First-principles data

* Mn₄Ni₅ (No. 139), (001) in-plane biaxial strain of -1.5%: r²SCAN (remark: not the ground state) calculated band gap Eg 0.00 eV
* In₂AlPAs₂ (No. 6), ε_[001] = +2%, uniaxial: HSE06 calculated band gap Eg 0.92 eV